First-principles data

* NV⁻ in 3C-SiC ([¹³C] = 3.6%, [²⁹Si] = 0.5%): r2SCAN with broken-symmetry determinants zero-spin state above the triplet 0.20 eV